Computed values

| compound | space group | system | theory | remark | result |
|---|---|---|---|---|---|
| rutile iridium oxide | - | (110) top surface, current along [001], single crystal with fully diffuse surfaces | r2SCAN + a Boltzmann size-effect model | not checked against measurements; its bulk resistivity comes from a calculation that missed its lab check | thin-film resistivity at 295 K (5 nm thick) 26.1 μΩ cm; thin-film resistivity at 295 K (10 nm thick) 19.8 μΩ cm; thin-film resistivity at 295 K (20 nm thick) 16.2 μΩ cm |
| vacuum-separated HfO₂ (001) slab containing 6 cation planes and constructed from the non-centrosymmetric orthorhombic structure (space group Pca2_1) | - | polar axis c, 1×2 cell, with 1 × (F⁻ added on the positive face and O replaced by F on the negative face) per 52 Å² cell | r2SCAN+rVV10 | not checked against measurements | energy of the crystal that it was cut from relative to the bulk monoclinic (P21/c) phase 44.8 meV per cation; vacuum level at the polarization's positive face minus that at its negative face -0.25 eV |
| a-In–Ga–Zn–O with cation ratio In:Ga:Zn = 2:1:1 | - | Zn atom (bonded to 4 O; 3.52 Å from the defect) at interstitial H (charge -1; as a hydroxyl; nearest metals Zn at 2.1 Å, Zn at 2.3 Å, Ga at 2.3 Å, In at 2.7 Å and In at 3.0 Å) | DFT-r2SCAN | not checked against measurements; a learned potential made the glass; it may ionize in a larger cell; metals trap two of the electrons, and in HSE06 such forms are almost never as stable as charge +1; without the cell's charged background, about 0.2 eV higher per unit of positive charge; with the core hole its sign may differ | initial-state Zn 1s binding-energy shift (relative to its element's mean in the defect-free film) -0.34 eV; initial-state Zn 1s binding-energy shift (relative to the same atom without the defect) -0.28 eV |
| CH₃C(CH₃)N(ads) on CoSi(100) with Co/Si termination | - | - | rev-vdW-DF2 | this method missed its lab check | formation energy (against CH4(g), NH3(g) and H2(g)) 1.75 eV |
| MoF₆ + SiCl₃ → MoF₅ + SiCl₃F reaction with all species adsorbed on the Si-terminated (112) surface of the tetragonal phase of MoSi₂ | - | - | RPBE//rev-vdW-DF2 | the path may rise further; only an estimate, as no saddle converged; further bonds break past the saddle | activation barrier from the separately adsorbed reactants 1.29 eV |
| oxygen vacancy near the a-HfO₂/a-InGaZn₄O₇ interface | - | 0.2 Å into the amorphous HfO2 from interface 1, total charge 0, reaction: the O vacancy + H2 → 2 H on its cations | DFT-HSE06 | one path at one site in one model; more than one step, with one saddle converged; not checked against measurements | forward barrier 0.41 eV; reverse barrier 1.98 eV |
| surface reaction CH₃NC(CH₃)NCH₂* + O* ⟶ CH₃NC(CH₃)NCH* + OH* on the Rh(111) slab | - | - | harmonic transition-state theory on r2SCAN+rVV10//rev-vdW-DF2 | the same calculation in rev-vdW-DF2 missed its lab check on barriers; the slab's lower magnetic state isn't used | log10 of the forward rate constant in s⁻¹ (200 °C, per site at unit coverages) -1.9; log10 of the forward rate constant in s⁻¹ (300 °C, per site at unit coverages) 0.7; log10 of the forward rate constant in s⁻¹ (400 °C, per site at unit coverages) 2.6; log10 of the backward rate constant in s⁻¹ (300 °C, per site at unit coverages) 1.6 |
| aqueous-phase deprotonation [Fe(C₃H₄N₂)(H₂O)₅]³⁺ → [Fe(C₃H₄N₂)(OH)(H₂O)₄]²⁺ + H⁺ | - | ligand, in any protonation state: imidazole | r2SCAN-D4/SMD//B3LYP-D4 with no outer waters and a literature proton hydration energy | the same calculation in ωB97M-V/SMD missed its lab check; the method's mean absolute error on like measurements is 4.0 log units | pKa at 25 °C -7.2 |
| bare Ru(0001) | - | full inhibitor layer of chlorotrimethylsilane (bound by SiMe3Cl → SiC3H8Cl* + ½ H2), 1.57 nm² cell, 1.9 molecules per nm² | optB88-vdW//r2SCAN+rVV10 | r2SCAN+rVV10 missed its lab check on layers' densities and losses; a denser layer of further products may form; a molecule has in effect broken; another form might fill its gaps | mean reaction energy per molecule -0.87 eV |
| In_2/AlN(10-10) (clean surface) | - | unreacted with the surface | r2SCAN+rVV10 | this method missed its lab check | energy of the heaped or upright form less the flat-lying form 1.02 eV |
| substitutional Ti on Ni sites at the (101) twin boundary of MnP-type NiSi | - | one solute atom per 1.01 nm² | RPBE | not checked against measurements; the solute relaxes over 1 Å off that site | segregation energy from a substitutional site in bulk NiSi (negative if bound) (most stable site) -1.07 eV |
| Au | Fm-3m | Rh on Au's site at the coherent twin boundary on (111) | DFT-r2SCAN | this method missed its lab check | change in the fault energy per 1% of sites (estimated for a dilute random solution) 2.4 mJ/m² |
| breaking of the Si-Si dimer bond of SiH-Si by HF₂⁻ in aqueous solution (silicon modeled as a nine-atom Si(100) cage, terminated with H) | - | 3 further explicit waters, etchant at 1 mol/L, associative path | PBE0-D3(BJ)/SMD//B3LYP-D4 | this method missed its lab check; the change with temperature is unreliable | log10 of the Eyring rate per bond in s⁻¹ (80 °C, 1 mol/L of etchant) -0.8 |
| AlN (wurtzite), Gd content 33.3% of cation sites | - | (0001) film at +1% biaxial strain, one quasi-random Al32Gd16N48 cell, uniform polarization reversal through the layered hexagonal structure | DFT-r2SCAN | the same calculation in r2SCAN+rVV10 missed its lab check; real films switch at far lower fields | intrinsic coercive field from the path's steepest slope (forward) 30.3 MV/cm; intrinsic coercive field from the path's steepest slope (backward) 30.9 MV/cm |
| h-BN-like bulk AlN (layers kept flat) with 12.5% of the cations replaced by Be and 4.17% of the N atoms removed for charge compensation | - | stress-free, one quasi-random Al42Be6N46 cell | DFT-PBEsol | not checked against measurements | energy relative to the wurtzite phase 174.3 meV per formula unit |
| anatase-type TiO₂ with Ti-site co-doping by 1 Lu and 1 Ta per 8 formula units | - | lowest arrangement found, stress-free, space group P2, the ideal anatase cell's axes a ≤ b | DFT-PBEsol | the same calculation in r2SCAN+rVV10 missed its lab check; functionals disagree on whether it's polar; the cell is polar, so this may be a frozen ferroelectric's response | soft-mode frequency along a 222 cm-1; soft-mode frequency along b 222 cm-1; soft-mode frequency along c 98 cm-1; soft-mode share of the ionic permittivity along a 0.24; soft-mode share of the ionic permittivity along b 0.24; soft-mode share of the ionic permittivity along c 0.14 |